Formula	Symmetry	Theory	V/N [Å³ per atom]
InCuGa2O4	P-6m2, #187	PBE+U	12.5